First-principles data

Q: What does DFT (PBEsol) give for SnMo₃ (#123) (remark: without LO-TO splitting)?
A: The highest optical phonon frequency at Γ is 254 cm⁻¹.

Q: What does PBEsol+DMFT give for AgPdSr₂N (#123)?
A: The maximum long-time d-shell magnetic moment in the paramagnetic phase is 0.009 μB, the largest equal-time local magnetic moment of any d shell is 0.641 μB and the m*/m_band is 1.010.

Task: estimate the PBEsol+DMFT result for V₂TaC (#63).
Answer: maximum long-time d-shell magnetic moment in the paramagnetic phase 0.051 μB, largest equal-time local magnetic moment of any d shell 1.774 μB and m*/m_band 1.165

Q: What does DFT (PBEsol) give for ordered Zn₀.₂₅Cd₀.₇₅Te (#215)?
A: The average volume per atom is 33 Å3/atom.

Task: estimate the r2SCAN meta-GGA result for In₂La₆NO (#225).
Answer: longitudinal sound velocity vl (polycrystalline) 4.311 km s⁻¹, vt (polycrystal) 2.507 km s⁻¹ and ΘD (elastic) 277.2 K

Q: What does r2SCAN+SOC give for TlKTeSe₄ (#8)?
A: The conduction-band effective mass is 0.29 m0.

Task: estimate the DFT-LDA result for AuK₃I₂ (#139).
Answer: conduction-band effective mass 0.60 m0

Task: estimate the LC-ωPBE result for SnGe₃Se₃Te (#6) (-2.4% isotropic strain within the (001) plane).
Answer: calculated minimum direct energy gap 4.416 eV

Task: estimate the BEEF-vdW result for ScYCS (#164).
Answer: average volume per atom 17 Å3/atom

Q: What does r2SCAN meta-GGA give for TaAu₃Se₂Te₂ (#35)?
A: The conduction-band effective mass is 0.25 m0.

Q: What does SevenNet-l3i5 (machine-learned potential) give for BiVO4 (C2/m) (on the lattice of InVO4)?
A: The minimum optical phonon frequency ω_min at the Γ point (imaginary modes negative) is -87.69 cm⁻¹.

Task: estimate the DFT (PBEsol) result for YP₂ (#191).
Answer: electronic density of states near the Fermi level (within about 0.2 eV) 0.373 states/eV per atom and average vF 9.406 10⁵ m/s

Task: estimate the DD-r2SCANH result for Mg₄SiGeO₈ (#216).
Answer: calculated VBM–CBM gap 8.0 eV

Q: What does HSE06 hybrid DFT give for NbZrW (Imma)?
A: The bulk modulus B is 174 GPa.

Q: What does DD-RSH-CAM give for Ti₂Si₃C₅ (#160)?
A: The calculated VBM–CBM gap is 1.7 eV.

Task: estimate the EAM (force field) result for Au3AgNi2 (P4/mmm) (remark: without LO-TO splitting).
Answer: highest optical phonon frequency at Γ 205 cm⁻¹

Task: estimate the DFT-LDA result for Hg₄Se₂STe (#6).
Answer: formation energy per atom -0.2 eV per atom

Task: estimate the DFT (PBEsol) result for Ti3VC2N2 (Cmmm).
Answer: formation energy per atom -1.3 eV per atom

Task: estimate the PET-OMat-S (machine-learned potential) result for PdHfGe (#216).
Answer: shear modulus (VRH average) 53.54 GPa, isotropic Young's modulus in the Voigt–Reuss–Hill (VRH) scheme 141.1 GPa, elastic stiffness constant C11 178.1 GPa, elastic stiffness constant C12 104.9 GPa, elastic stiffness constant C44 69.09 GPa and Poisson's ratio (Hill) 0.318

Q: What does DFT (PBEsol) give for Li2InAlSe2S2 (C2)?
A: The calculated VBM–CBM gap is 2.5 eV.

Task: estimate the r2SCAN meta-GGA result for FrYSe2 (R-3m) (-0.8% uniaxial strain along [11-20]).
Answer: average volume per atom 33 Å3/atom

Task: estimate the DFT (PBEsol) result for GeS₂ (germanium disulphide) (#58).
Answer: minimum optical phonon frequency ω_min at the Γ point (imaginary modes negative) -104.2 cm⁻¹

Q: What does mBJ give for Mg3ZnO4 (Imm2) (at 12 GPa)?
A: The calculated minimum direct energy gap is 5.067 eV.

Q: What does DFT (PBEsol) give for In₂Ba₆ON (#225)?
A: The formation energy per atom is -0.9 eV per atom.